First-principles data

## Ba2SiSe4 (P21/m), silicon vacancy defect (VSi)
r2SCAN+rVV10 with HSE06 band edges results
(+/2+) double donor level above the valence band: 0.40 eV
(+/2+) double donor level below the conduction band: 2.85 eV
(0/+) donor level above the valence band: 0.85 eV
(0/+) donor level below the conduction band: 2.40 eV
(2-/0) transition level above the valence band: 1.35 eV
(2-/0) transition level below the conduction band: 1.90 eV

## CaIn5O8 (F-43m)
r2SCAN results
d_NN(In–O): 2.18 Å
d_NN(Ca–O): 2.24 Å

## tristrontium tungstate (Sr3WO6) (R-3), tungsten-site niobium (NbW), Wyckoff site 3b, x = 0, y = 0, z = 0.5
r2SCAN with HSE06 band edges results
no-phonon line energy for electron trapping by the defect in charge state 0: 3.63 eV
d_FC (electron capture, initial charge state 0): 1.31 eV
avg. phonon energy (e⁻ capture at q = 0): 49 meV
Huang–Rhys factor S (lower bound, electron capture, q = 0): 26.9
classical electron capture barrier ΔE_b (initial charge 0): 1.04 eV
peak emission energy E_em for electron capture at charge 0 (if radiative): 2.33 eV

## 8H-zinc sulfide (P63mc)
r2SCAN with HSE06 band edges results
p-type doping limit above the VBM: -0.34 eV
n-type Fermi-level limit below the conduction band edge: 0.16 eV

## (01-1)-oriented C2H7GdO8S surface (P-1), top layer O, then H
r2SCAN+rVV10 results
directionally averaged tensile surface stress: 0.2 N/m

## Te2SO7 (Pmn21), tellurium-site antimony (SbTe)
r2SCAN+rVV10 with HSE06 band edges results
(-/+) transition level above the valence band: 1.75 eV
(-/+) transition level below the conduction band: 3.21 eV

## ScAl3C3 (P63/mmc), Zr on Sc's site
HSE06 results
(0/+) donor level above the valence band: 0.74 eV
(0/+) donor level below the conduction band: 0.00 eV

## (110)-oriented K2NiO2 surface (I4/mmm), top layer K2NiO2, then K2NiO2
r2SCAN+U results
calculated band gap at the surface: 2.63 eV